Simulation summary

Crystal & Space group & Functional & Result \\
\hline
LaSb2Se6Tl3 & C2/m, No. 12 & r²SCAN+rVV10 & average Bader volume of Tl 30.8 Å^3; average Bader volume of La 22.3 Å^3; average Bader volume of Sb 22.6 Å^3; average Bader volume of Se 32.1 Å^3 \\
F6NiTl2V & Fm-3m, No. 225 & r²SCAN+U & average Tl Bader charge 0.88 e; average Ni Bader charge 1.51 e; average V Bader charge 1.63 e; average F Bader charge -0.82 e \\
NbPd6Zn & P4/mmm, No. 123 & DFT (r2SCAN) & Nb-4d N(E_F) per eV per Nb atom 0.47; Pd-4d N(E_F) per eV per Pd atom 0.32; Zn-3d N(E_F) per eV per Zn atom 0.008 \\
ScMgIrZn & F-43m & DFT (r2SCAN) & number of 3d electrons per scandium atom in filled states 2.1; occupied Sc 3d band center relative to the Fermi level -2.25 eV; number of 5d electrons per iridium atom in filled states 8.4; occupied Ir 5d band center relative to the Fermi level -2.50 eV; number of 3d electrons per zinc atom in filled states 10; occupied Zn 3d band center relative to the Fermi level -7.56 eV \\